* titanium zinc telluride (Ti<sub>6</sub>ZnTe<sub>2</sub>) (space group P-62m, hexagonal): r2SCAN meta-GGA volume 18 Å³ per atom
* Ni2ZnIn (space group Fm-3m): r2SCAN meta-GGA volume 13 Å³ per atom
* C14H11F2N3S (space group P-1): r2SCAN+rVV10 volume 10 Å³ per atom
* BaN<sub>2</sub>Br<sub>2</sub> (space group P-3m1, trigonal): r2SCAN+rVV10 volume 33 Å³ per atom
* strontium magnesium fluoride (Sr<sub>4</sub>Mg<sub>3</sub>F<sub>14</sub>) (space group P-62m, hexagonal): r2SCAN meta-GGA volume 13 Å³ per atom
* thallium scandium plutonium telluride (Tl<sub>3</sub>ScPu<sub>2</sub>Te<sub>6</sub>) (space group C2/m, monoclinic): r2SCAN+rVV10 volume 34 Å³ per atom
* YSc2Cu (space group Cmcm): r2SCAN meta-GGA volume 23 Å³ per atom
* Sc<sub>6</sub>AuGa<sub>3</sub> intermetallic (space group P2<sub>1</sub>/m, monoclinic): r2SCAN meta-GGA volume 20 Å³ per atom